Calculated properties

[r2SCAN+rVV10] clean Si(111)-2×2 with adatoms, band of the antisymmetric C-H stretch of CH3 bonded to Si (2 modes per cell) at the reacting site after the step SiH3CH3(g) → SiH2CH3* + H* (at an adatom and the nearest rest atom (bare Si and bare Si)), 1.5 nm² cell (remark: the product may have lower forms): average length of the stretching bonds = 1.093 Å, Cartesian harmonic force constant k coupling the two atoms along their bond = 30.3 eV/Å²